formula & space group & system & method & result \\
\hline
Ge5Se4S & C2/m & - & r2SCAN+rVV10 & calculated density 5.52 g cm⁻³; energy relative to competing phases 92 meV/atom; cohesive energy Ec 3.58 eV per atom; total density of states (TDOS) at EF 0.00 per eV per atom \\
Cu2GaRhO4 & P-3m1, no. 164 & - & r2SCAN+U & calculated density 6.66 g cm⁻³; energy relative to competing phases 7 meV/atom \\
ZnBe13S15 & P3m1, no. 156 & - & r²SCAN & calculated density 2.56 g cm⁻³; energy relative to competing phases 64 meV/atom; cohesive energy Ec 4.38 eV per atom \\
YSc2Zr2N5 & R-3m & - & r²SCAN & calculated density 5.83 g cm⁻³; energy relative to competing phases 44 meV/atom; total density of states (TDOS) at EF 0.19 per eV per atom \\
Al2Ti2GeO9 & C2/c, no. 15 & - & r²SCAN & calculated density 4.59 g cm⁻³; energy relative to competing phases 63 meV/atom; cohesive energy Ec 6.21 eV per atom \\
Li3SrTa4O12 & Im-3 & - & r2SCAN+rVV10 & calculated density 7.67 g cm⁻³; energy relative to competing phases 31 meV/atom; cohesive energy Ec 6.75 eV per atom; total density of states (TDOS) at EF 0.15 per eV per atom \\
MgSc2O4 & I-42d, no. 122 & no spin & r2SCAN+U & calculated density 3.77 g cm⁻³ \\
Hg2Se3S & P21, no. 4 & - & r2SCAN+rVV10 & calculated density 7.13 g cm⁻³; cohesive energy Ec 2.19 eV per atom \\
Li4CuNb5O10 & P-6m2 & - & r2SCAN+U & calculated density 5.97 g cm⁻³; energy relative to competing phases 38 meV/atom \\
Hf2Pt2InSb & I-42d, no. 122 & - & r²SCAN & calculated density 12.81 g cm⁻³; energy relative to competing phases -115 meV/atom; cohesive energy Ec 5.90 eV per atom \\
Mo2Re2N & R-3m, no. 166 & - & r2SCAN+rVV10 & calculated density 14.78 g cm⁻³; energy relative to competing phases 62 meV/atom; cohesive energy Ec 6.66 eV per atom; total density of states (TDOS) at EF 0.50 per eV per atom \\
K2LiVO4 & C2/m, no. 12 & - & r²SCAN & calculated density 2.77 g cm⁻³; energy relative to competing phases -13 meV/atom; cohesive energy Ec 4.86 eV per atom \\
Al4SbAs3 & Pmn21 & - & r2SCAN+rVV10 & calculated density 3.90 g cm⁻³; energy relative to competing phases 23 meV/atom; cohesive energy Ec 3.86 eV per atom \\
LiZrSe2 & Fd-3m, no. 227 & - & r²SCAN & calculated density 5.27 g cm⁻³; energy relative to competing phases 49 meV/atom; cohesive energy Ec 4.60 eV per atom; total density of states (TDOS) at EF 0.43 per eV per atom \\
CoBe4 & I4/m, no. 87 & - & r²SCAN & calculated density 3.88 g cm⁻³; energy relative to competing phases 28 meV/atom; cohesive energy Ec 4.13 eV per atom; total density of states (TDOS) at EF 0.24 per eV per atom \\
Ba2InVO6 & P4mm, no. 99 & - & r2SCAN+rVV10 & calculated density 6.53 g cm⁻³; energy relative to competing phases 56 meV/atom; cohesive energy Ec 5.72 eV per atom \\